Calculated properties

FeNaS2 in I-42d; DFT-r2SCAN; density: 2.60 g/cm³; cohesive energy: 3.82 eV/atom
BiIn2Te4 in I4/m; r2SCAN+rVV10; density: 6.30 g/cm³; energy above competing phases: 78 meV/atom; cohesive energy: 2.85 eV/atom
Al4CuAs3TeSe in Imm2; DFT-r2SCAN; density: 4.26 g/cm³; energy above competing phases: 15 meV/atom; cohesive energy: 3.76 eV/atom
TiGe3O8 in Cmmm; DFT-r2SCAN; density: 5.68 g/cm³; energy above competing phases: 30 meV/atom; cohesive energy: 5.42 eV/atom
GaNiLi in P-3m1; DFT-r2SCAN; density: 6.22 g/cm³; energy above competing phases: 7 meV/atom; cohesive energy: 3.37 eV/atom; states at Fermi level: 0.38 per eV per atom
GaBe4O4N in Imm2; DFT-r2SCAN; density: 3.89 g/cm³; energy above competing phases: 179 meV/atom; cohesive energy: 5.75 eV/atom
Al2GeV2O10 in Cmcm; r2SCAN+U; density: 4.00 g/cm³; energy above competing phases: 71 meV/atom
Na2SbAsSe4 in C2; r2SCAN+rVV10; density: 4.51 g/cm³; energy above competing phases: 8 meV/atom; cohesive energy: 3.05 eV/atom
InSbTeSe2 in R3m; DFT-r2SCAN; density: 5.98 g/cm³; energy above competing phases: 14 meV/atom; cohesive energy: 2.88 eV/atom
TiScN2 in R-3m; DFT-r2SCAN; density: 4.87 g/cm³; cohesive energy: 6.64 eV/atom; states at Fermi level: 0.325 per eV per atom
Nd2BiN2 in I4/mmm; r2SCAN+rVV10; density: 7.49 g/cm³; energy above competing phases: 471 meV/atom; states at Fermi level: 0.43 per eV per atom
SnAuPt4Y5Sb4 in I-4; DFT-r2SCAN; density: 9.31 g/cm³; cohesive energy: 5.28 eV/atom
ordered Hf0.25Zr0.75N in P-3m1; DFT-r2SCAN; density: 8.80 g/cm³; energy above competing phases: 0 meV/atom; cohesive energy: 7.28 eV/atom; states at Fermi level: 0.08 per eV per atom
CoCuAl3 in P3m1; DFT-r2SCAN; density: 4.86 g/cm³; energy above competing phases: 9 meV/atom; cohesive energy: 4.25 eV/atom; states at Fermi level: 0.26 per eV per atom
Pd3CuO6 in Cmmm; r2SCAN+U; density: 7.27 g/cm³; energy above competing phases: -23 meV/atom; states at Fermi level: 0.03 per eV per atom
Nb3TmO6 in P6_322; DFT-r2SCAN; density: 7.22 g/cm³; energy above competing phases: -26 meV/atom